DFT results

Calculations on Ti2Nb2Cr6CoNi in P2/m with r2SCAN yield a DOS within ~0.4 eV of EF of 1.191 states/eV per atom. Calculations on Ba2ScTaO6 in P4/mmm (ε_[001] = -0.5%, uniaxial) with PET-OMat-S (machine-learned potential) yield an atomic volume of 14 Å³ per atom. Calculations on WHfSi3C5 in P3m1 with PET-OMat-S (machine-learned potential) yield a lowest zone-center optical phonon frequency (negative if imaginary) of 53.14 cm^-1. Calculations on PbCd4S3Se2 in Imm2 with r2SCAN+rVV10 yield a directionally averaged hole effective mass (harmonic mean) of 1.494 m₀. With rMS-RPBEl, we obtain for ordered Sc3Te0.5Se0.5 in Amm2 a theoretical Eg of 0.0 eV. With HSE06+D3, we obtain for Ne in Fm-3m (at 4.5 GPa) a theoretical Eg (direct) of 15.55 eV. Measurements on Ne (solid, Fm-3m) at ambient pressure find a band gap of 21.69 eV (0 K). Calculations on CuAuAl2S4 in I-4 (under 2 GPa) with HSE06 yield an electron band mass of 0.23 m₀. With LDA, we obtain for CdPbHg4Se2Te4 in C2 (remark: doubtful: it includes the strain energy of another functional's geometry) an E_f of -0.1 eV atom⁻¹. Calculations on Fe7Al in I4/mmm with PBEsol yield a lattice parameter a of 3.956 Å, a c-axis lattice parameter of 11.32 Å, a density of 7.837 g/cm³, an average nearest-neighbor distance of 2.409 Å, a shortest Fe–neighbor distance in the first coordination shell of 2.390 Å and a longest Fe–neighbour distance in the first coordination sphere of 2.948 Å. With r2SCAN0, we obtain for calcium dibromide in R-3m (fixed SrBr2 cell) a theoretical Eg (direct) of 6.281 eV. With GW (G₀W₀@r2SCAN), we obtain for Cd5Hg2STe6 in Cm a theoretical Eg (direct) of 0.960 eV. With HSE06, we obtain for orthorhombic indium orthovanadate (+3% equibiaxial strain in (001), other strain components zero) a theoretical Eg (direct) of 4.682 eV, a directionally averaged hole effective mass (harmonic mean) of 2.017 m₀, a strain energy of 17.70 meV/atom and a mean biaxial stress (tension positive) of 6.642 GPa. Calculations on oxygen in I4/mmm with vdW-DF2 yield an atomic volume of 12 Å³ per atom. Calculations on lanthanum lutetium oxide in P3m1 (+1.6% biaxial strain parallel to (11-20)) with r2SCAN yield an atomic volume of 15 Å³ per atom. Calculations on CrPt in Pmma with HSE06 (remark: not the ground state; doubtful: it includes the strain energy of another functional's geometry) yield an E_f of 0.4 eV atom⁻¹. Calculations on KBaBi in P-62m with LDA (remark: doubtful: the gap is so narrow that the bands may be crossed or inverted) yield a theoretical Eg of 0.1 eV. With LDA, we obtain for CrIr2Ni9 in P4/mmm a net spin moment of 0.2 μB per atom. With HSE06, we obtain for Ta2Mo3 in I4/mmm an E_f of -0.2 eV atom⁻¹. With MACE-MPA-0 (machine-learned potential), we obtain for MoRuCo in Amm2 an E_f of 0.1 eV atom⁻¹. Calculations on Nb2WMoSe8 in Pmm2 with optB88-vdW yield an atomic volume of 22 Å³ per atom. With GAM, we obtain for TaW2S6 in Cm (+1.6% uniaxial strain along [010]) a DOS within ~0.2 eV of EF of 0.297 states/eV per atom. Calculations on SrCoRh4P2 in Immm with PBEsol+DMFT yield a theoretical Eg of 0.0 eV. Calculations on MgGa6Al in P4/mmm (under 7.5 GPa) with r2SCAN yield a DOS within ~0.2 eV of EF of 0.331 states/eV per atom. With r2SCAN, we obtain for TiTaCo6 in Fm-3m an atomic volume of 11 Å³ per atom. Calculations on RbCuGe2 in P42/mmc with PBEsol (remark: doubtful: it relaxed to a cell whose proportions differ from the given one's by over 8%; without LO-TO splitting) yield an ω_max(Γ) of 422 cm^-1. With SevenNet-0+D3(BJ) (machine-learned potential), we obtain for C5H7Br2N5 in Pnma an atomic volume of 12 Å³ per atom. Calculations on Hf3Ta2WN6 in P3m1 (+3% [11-20] uniaxial strain, lateral dimensions fixed) with PBEsol yield a DOS within ~0.4 eV of EF of 0.344 states/eV per atom, a strain energy of 16.16 meV/atom and a uniaxial stress (+ tensile, − compressive) of 15.83 GPa. Calculations on GaAl3BAs5 in R3m (R3m order with 21% unlike pairs) with HSE06 yield a theoretical Eg of 1.0 eV. Calculations on Ti5CrMn6 in Immm with BEEF-vdW yield a DOS within ~0.4 eV of EF of 0.989 states/eV per atom. Calculations on SnSi5 in Fmm2 with GFN1-xTB (tight binding) yield an atomic volume of 25 Å³ per atom. With SevenNet-l3i5 (machine-learned potential), we obtain for SnSb3 in R-3m (-1% uniaxial strain along [11-20]) an atomic volume of 32 Å³ per atom. With HSE12s, we obtain for indium monoantimonide in Cmcm (remark: doubtful: it includes the strain energy of another functional's geometry) a relative energy E_rel (reference: C2/m structure) of -156.8 meV/atom.